Task: estimate the AMSET without the carriers' screening of phonons (r²SCAN's bands fitted to HSE06's, with spin-orbit coupling) result for antimonselite (Sb2Se3) (temperature: 600, bands: hse06, carriers: electrons, doping: 19).
Answer: AMSET electron drift mobility at T = 600 K 20 cm2/V·s, electron mobility μ_e at 600 K along the second-highest-mobility axis (AMSET) 10 cm2/V·s, polar optical phonon (POP) fraction of intrinsic electron scattering at 600 K 93 %, 1/τ_POP (electrons, pure crystal, 600 K) 185.4 per ps, AMSET-calculated mobility at 600 K for an electron concentration of 10¹⁹ cm⁻³ 20 cm2/V·s and n-type electrical conductivity from AMSET at a carrier density of 10¹⁹ cm⁻³ and T = 600 K 32 S/cm

Q: What does AMSET without the carriers' screening of phonons (r²SCAN's bands fitted to HSE06's, with spin-orbit coupling) give for AgCu3O2 (space group R-3m) (temperature: 600, bands: hse06, carriers: electrons, doping: 19)?
A: The AMSET electron drift mobility at T = 600 K is 12 cm2/V·s, the electron mobility μ_e at 600 K along the second-highest-mobility axis (AMSET) is 10 cm2/V·s, the polar optical phonon (POP) fraction of intrinsic electron scattering at 600 K is 84 %, the 1/τ_POP (electrons, pure crystal, 600 K) is 104.0 per ps, the AMSET-calculated mobility at 600 K for an electron concentration of 10¹⁹ cm⁻³ is 11 cm2/V·s and the n-type electrical conductivity from AMSET at a carrier density of 10¹⁹ cm⁻³ and T = 600 K is 17 S/cm.